Calculated properties

compound, symmetry, functional, result
ScEr₂Tl₃Te₆, "C2/m, No. 12", r2SCAN+rVV10, electron DOS mass mde 3.7 m₀; conduction band effective density of states Nc at 300 K 1.8e+20 cm⁻³; energy separation to the next conduction band 0.07 eV; hole mass 0.21 m₀; density-of-states mass md* for holes 0.21 m₀; effective valence band density of states (300 K) 2.5e+18 cm⁻³
Tl2NpBr6, P-31m, r2SCAN+rVV10, electron DOS mass mde 15 m₀; conduction band effective density of states Nc at 300 K 1.5e+21 cm⁻³; energy separation to the next conduction band of the same spin 0.00 eV; energy separation to the opposite-spin conduction band minimum 0.58 eV; hole mass 0.88 m₀; density-of-states mass md* for holes 0.59 m₀
CrLi₆O₅Br, "I-4m2, No. 119", r2SCAN+U, electron DOS mass mde 2.5 m₀; conduction band effective density of states Nc at 300 K 9.7e+19 cm⁻³; energy separation to the next conduction band of the same spin 1.62 eV; energy separation to the opposite-spin conduction band minimum 0.88 eV; hole mass 7.2 m₀; density-of-states mass md* for holes 11 m₀
UH₄I₅, "I4, No. 79", r2SCAN+rVV10, electron DOS mass mde 5.7 m₀; conduction band effective density of states Nc at 300 K 3.5e+20 cm⁻³; energy separation to the next conduction band of the same spin 0.17 eV; hole mass 3.3 m₀; density-of-states mass md* for holes 4.8 m₀; effective valence band density of states (300 K) 2.6e+20 cm⁻³
Au₂NaRbSe₂, "Amm2, No. 38", r2SCAN+rVV10, electron DOS mass mde 0.66 m₀; conduction band effective density of states Nc at 300 K 1.3e+19 cm⁻³; energy separation to the next conduction band 0.24 eV; hole mass 0.95 m₀; density-of-states mass md* for holes 0.98 m₀; effective valence band density of states (300 K) 2.4e+19 cm⁻³
VCsO₃, "Pbcm, No. 57", DFT (r2SCAN), electron DOS mass mde 9.3 m₀; conduction band effective density of states Nc at 300 K 7.1e+20 cm⁻³; energy separation to the next conduction band 0.00 eV; hole mass 8.7 m₀; density-of-states mass md* for holes 15 m₀; effective valence band density of states (300 K) 1.5e+21 cm⁻³
C₂H₁₃NO₁₂Se₂U, "P-1, No. 2", r2SCAN+rVV10, electron DOS mass mde 38 m₀; conduction band effective density of states Nc at 300 K 5.8e+21 cm⁻³; energy separation to the next conduction band 0.00 eV; density-of-states mass md* for holes 22 m₀; effective valence band density of states (300 K) 2.6e+21 cm⁻³; energy offset between the first and second valence bands 0.01 eV
Pu₂CeRb₃S₆, "C2/m, No. 12", r2SCAN+rVV10, electron DOS mass mde 8.1 m₀; conduction band effective density of states Nc at 300 K 5.7e+20 cm⁻³; energy separation to the next conduction band of the same spin 0.00 eV; energy separation to the opposite-spin conduction band minimum 0.81 eV; density-of-states mass md* for holes 16 m₀; effective valence band density of states (300 K) 1.7e+21 cm⁻³
GaSrSbO₅, "C2/c, No. 15", DFT (r2SCAN), electron DOS mass mde 0.35 m₀; conduction band effective density of states Nc at 300 K 5.1e+18 cm⁻³; energy separation to the next conduction band 2.98 eV; hole mass 3.4 m₀; density-of-states mass md* for holes 6.3 m₀; effective valence band density of states (300 K) 4e+20 cm⁻³
AlNaRb₂Sb₂, "Ibam, No. 72", r2SCAN+rVV10, electron DOS mass mde 0.97 m₀; conduction band effective density of states Nc at 300 K 2.4e+19 cm⁻³; energy separation to the next conduction band 0.90 eV; hole mass 1.7 m₀; density-of-states mass md* for holes 3.6 m₀; effective valence band density of states (300 K) 1.7e+20 cm⁻³
Co₃TeO₆, "C2/c, No. 15", r2SCAN+U, electron DOS mass mde 0.40 m₀; conduction band effective density of states Nc at 300 K 6.2e+18 cm⁻³; energy separation to the next conduction band of the same spin 0.96 eV; hole mass 11 m₀; density-of-states mass md* for holes 7.9 m₀; effective valence band density of states (300 K) 5.6e+20 cm⁻³
YZr₅Si₅O₂₄P, "C222, No. 21", DFT (r2SCAN), electron DOS mass mde 3.7 m₀; conduction band effective density of states Nc at 300 K 1.8e+20 cm⁻³; energy separation to the next conduction band 0.28 eV; hole mass 5.2 m₀; density-of-states mass md* for holes 3.4 m₀; effective valence band density of states (300 K) 1.6e+20 cm⁻³
Cu₂CaS₂, "I4₁/amd, No. 141", DFT (r2SCAN), electron DOS mass mde 0.35 m₀; conduction band effective density of states Nc at 300 K 5.3e+18 cm⁻³; energy separation to the next conduction band 0.00 eV; hole mass 0.90 m₀; density-of-states mass md* for holes 2.4 m₀; effective valence band density of states (300 K) 9.5e+19 cm⁻³
SrCa4Se5, C2/m, r2SCAN+rVV10, electron DOS mass mde 0.99 m₀; conduction band effective density of states Nc at 300 K 2.5e+19 cm⁻³; energy separation to the next conduction band 1.12 eV; hole mass 0.77 m₀; density-of-states mass md* for holes 1.4 m₀; effective valence band density of states (300 K) 4.1e+19 cm⁻³
Ba₃AsP, "P2₁/c, No. 14", r2SCAN+rVV10, electron DOS mass mde 2.2 m₀; conduction band effective density of states Nc at 300 K 8e+19 cm⁻³; energy separation to the next conduction band 0.00 eV; hole mass 1.1 m₀; density-of-states mass md* for holes 2.1 m₀; effective valence band density of states (300 K) 7.8e+19 cm⁻³
NpRhPr₂O₈, "P-1, No. 2", DFT (r2SCAN), electron DOS mass mde 4.7 m₀; conduction band effective density of states Nc at 300 K 2.5e+20 cm⁻³; energy separation to the next conduction band of the same spin 1.10 eV; energy separation to the opposite-spin conduction band minimum 1.16 eV; hole mass 5.0 m₀; density-of-states mass md* for holes 4.5 m₀